DFT results

At the r²SCAN level, a neutral missing O atom in rhombohedral perovskite HgO₃Ti (R3̄c) shows a change of the net moment by a vacancy of 0.00 μB.

At the r²SCAN level, Na2Y14IrO14I14Br5 (P-1) shows an energy above competing phases of 79 meV/atom.

At the r²SCAN level, hexagonal Fe₂P shows a shear modulus of 117 GPa and a Young's modulus of 300 GPa.

At the r²SCAN level, tetragonal AsCo₄Fe₂Si (P4/mmm) shows a largest atomic moment of 3.17 μB, a magnetisation of 1.63 T, a size of the spin polarisation at Fermi level of 18 % and a lead of parallel spins over the best other order of 191 meV per magnetic atom.

At the r²SCAN+rVV10, against HSE06's band edges level, a missing Hg atom in trigonal Br₉Hg₃Ir (P3̄) shows a defect's acceptor level, above the valence-band top of 0.75 eV and a defect's deepest level, from the nearer band edge of 1.06 eV.

According to r²SCAN+rVV10, orthorhombic BCoMo (Pnma) has a density of 9.16 g/cm³, an energy above competing phases of 2 meV/atom, a cohesive energy of 6.16 eV/atom and a states at Fermi level of 0.26 per eV per atom.

According to r²SCAN, rhombohedral Hf₂MgN₂ (R3̄m) has a formation energy of -1.43 eV per atom.

According to r²SCAN, monoclinic Be₄O₅Sr (P2₁/c) has a net magnetic moment of 0.00 μB per atom.

At the the study of adsorption in HSE06 (starting from r²SCAN's structures) level, the (001) surface of orthorhombic Li₇N₂₄Ti₁₆ (Pmmm) shows an adsorption energy of Cl by HSE06 of 0.90 eV.

At the r²SCAN level, the (21̄1̄1) surface of trigonal N₂₇O₉Zr₃₂ (P31m) shows an adsorption energy of H by r2SCAN of -0.75 eV.

According to r²SCAN, monoclinic Cu₄GeS₄ (P2₁/c) has a bulk modulus of 76 GPa.

At the r²SCAN with spin-orbit coupling level, tetragonal As₅B₄Ga (I4̄) shows a valley splitting of the valence edge in r2SCAN of 0.000 meV.